Computed values

r2SCAN+rVV10 gives the reaction O-H* + MoCl5 → O-MoCl4* + HCl at a full inhibitor layer of (dimethylamino)dimethyl(octyl)silane (bound by SiMe2(nOct)(NMe2) + H* → SiC10H23* + C2H7N; 2.8 per nm²) on a-SiO2 slab with 4.1 surface OH per nm² (simulation cell cross-section 1.45 nm²) (remark: not checked against measurements; one patch of a glass that a learned potential made; the slab has a lower form) a reaction energy (from the separated reactants to the adsorbed products) of 2.29 eV.
transition-state theory on r2SCAN+rVV10 predicts that the reaction C4H9S* → C4H9* + S* at a full inhibitor layer of butanethiol (bound by BuSH → C4H9S* + ½ H2; 6.1 per nm²) on pristine W(110) (simulation cell cross-section 1.48 nm²) (remark: this method missed its lab check on layers' densities and losses; the products may lie far above their lowest places; with estimated vibrations) has a log10 of the reverse rate constant in s⁻¹ (250 °C) of 4.8.
transition-state theory on rev-vdW-DF2//r2SCAN+rVV10 gives the reaction MoF6 → MoF4* + F* + F* on pristine Ta(110) (in-plane cell area 1.23 nm², pressure of the gas 10 Pa) (remark: this method missed its lab check on sticking probabilities; a structure isn't fully relaxed; an upper limit; its electronic state is in doubt; no saddle was found; other bonds change too; the adsorbed molecule has a nearly broken bond) a log10 of the net rate per site in s⁻¹, ignoring competing reactions (150 °C) of 4.2, a log10 of the net rate per site in s⁻¹, ignoring competing reactions (250 °C) of 4.2, a log10 of the net rate per site in s⁻¹, ignoring competing reactions (350 °C) of 4.2 and a log10 of the net rate per site in s⁻¹, ignoring competing reactions (450 °C) of 4.1.
transition-state theory on HSE06-D3(BJ)//r2SCAN+rVV10 predicts that H2 adsorbed on amorphous Ta2O5 with 4.7 OH per nm², carrying the product of Ru(chd)(CO)3 → Ru(chd)(CO)2* + CO (1.27 nm² cell) (remark: not checked against measurements; one patch of a glass that a learned potential made; the precursor's own reaction is doubtful; the slab has a lower form) has a Arrhenius activation energy of molecular desorption (250 °C) of 0.03 eV, a log10 of the rate constant of molecular desorption in s⁻¹ (150 °C) of 12.3, a log10 of the rate constant of molecular desorption in s⁻¹ (250 °C) of 12.4, a log10 of the rate constant of molecular desorption in s⁻¹ (350 °C) of 12.5 and a log10 of the rate constant of molecular desorption in s⁻¹ (450 °C) of 12.5.